Simulation summary

## SrPbMgO2ICl (space group Cm), on the lattice of SrPbCdO2ICl
HSE results
computed band gap: 3.9 eV

## lithium tin bromide LiSnBr3 (space group P2_1/m, #11)
r2SCAN+D3(BJ)-ATM results
computed band gap: 2.8 eV

## rutile SnO2, +2.4% uniaxial deformation along [001]
QSGW results
computed band gap: 3.7 eV
experimental value: SnO2 (P42/mnm): band gap 3.6 eV (n-type)

## Cs3K3Br2ClI3 (space group Cm)
LDA results
computed band gap: 3.4 eV

## V-Cr-W compound V3Cr2W7 (space group Immm, #71), (100) plane strained biaxially by +3.6%
LDA results
computed band gap: 0.0 eV

## BaZn2Si (space group R-3m)
GGA-PBEsol results
computed band gap: 0.0 eV

## Cu2ZnSiS2Se2 (space group Fmm2, #42), 6 GPa
DD-PBE0 results
computed band gap: 2.1 eV

## Y2SSe2 (space group Immm, #71)
mTASK results
computed band gap: 2.6 eV